First-principles data

At the r2SCAN+rVV10 level, NaAlBiSb3 (space group Pnma, orthorhombic) (temperature: 300) shows a lattice thermal conductivity along c at 300 K by the Boltzmann equation in r2SCAN of 0.49 W/(m K).
According to r²SCAN, Ag2PtO3 (space group Cm, monoclinic) (temperature: 300) has a lattice thermal conductivity along c at 300 K by the Boltzmann equation in r2SCAN of 3.47 W/(m K).
According to r²SCAN, pyrochlore La2Hf2O7 (temperature: 300) has a lattice thermal conductivity along c at 300 K by the Boltzmann equation in r2SCAN of 3.15 W/(m K).
According to r2SCAN+rVV10, TlHg3Cd3SnSb3Se12 (space group R3) (temperature: 300) has a lattice thermal conductivity along c at 300 K by the Boltzmann equation in r2SCAN of 0.36 W/(m K).
According to r2SCAN+rVV10, chloromagnesite (MgCl2) (temperature: 300) has a lattice thermal conductivity along c at 300 K by the Boltzmann equation in r2SCAN of 1.41 W/(m K).
At the r²SCAN level, Y2O2(CO3) (space group Cmcm, orthorhombic) (temperature: 300) shows a lattice thermal conductivity along c at 300 K by the Boltzmann equation in r2SCAN of 3.83 W/(m K).
According to r²SCAN, Be8GeSi2As2Se7 (space group P-4m2, tetragonal) (temperature: 300) has a lattice thermal conductivity along c at 300 K by the Boltzmann equation in r2SCAN of 39.70 W/(m K) and a rise in the lattice thermal conductivity in r2SCAN at 300 K with one isotope of each element of 57.4 %.
At the r²SCAN level, ZnGa2HfN4 (space group I-42m, tetragonal) (temperature: 300) shows a lattice thermal conductivity along c at 300 K by the Boltzmann equation in r2SCAN of 41.78 W/(m K).